First-principles data

Y2ScNi2Bi5 [I-4m2] by r2SCAN+rVV10 => theoretical band gap 0.00 eV